Within optB88-vdW//rev-vdW-DF2, the surface step H2O* + I* → HI* + OH* on the (0001) face of cobalt (remark: not checked against measurements) is found to have a reaction energy (each species adsorbed separately) of 1.39 eV.
An N atom (in C6H4N3; bonded to N and C, and to Zr of the surface) of reacted benzotriazole (split into C6H4N3 (on Zr) and H (on O)) on hydroxylated monoclinic ZrO2(-111), with 4.5 bridging OH per nm² (coverage 0.75 per nm²) was studied in HSE06 ΔSCF on r²SCAN+rVV10 geometries (remark: its lab check passed, but had no case like this; other products may be lower), where its core-level N 1s binding energy (from the vacuum level of the adsorbate-free surface, calibrated to one measured line) equals 404.24 eV.
The initial uptake of (cyclopentadienyl)tris(dimethylamido)hafnium after the inhibitor trimethoxy(phenyl)silane (100 Pa; a full layer wherever it stays) on bare W(110) surface relative to amorphous SiO2 with 4.1 OH nm⁻² (under 10 Pa of precursor) was studied in transition-state theory on optB88-vdW//r²SCAN+rVV10 (no better than guessing on published processes) (remark: r2SCAN+rVV10 missed its lab check on sticking probabilities; first steps on ideal surfaces, not a film's selectivity; one patch of a glass that a learned potential made; the slab has a lower form; this approach missed its lab check on selectivity; uptake on W(110) is rough), where its log10 of the uptake rate on W(110) over that on SiO2 (250 °C) equals 5.8 and its log10 of the uptake rate on W(110) over that on SiO2 (350 °C) equals 4.8.
An In atom (bonded to 5 O; 3.86 Å from the defect) at an O vacancy (charge 0; the missing O was bonded to 2 In and 1 Ga; nearest metals In at 1.7 Å, In at 1.8 Å, Ga at 2.2 Å, In at 3.6 Å and Zn at 3.8 Å) in amorphous In-Ga-Zn oxide (In:Ga:Zn = 10:1:1) was studied in HSE06 on r²SCAN geometries (remark: such values missed their lab check, which had only other elements; a learned potential made the glass; it may ionize in a larger cell), where its quadrupole coupling C_Q of ¹¹⁵In equals -127 MHz.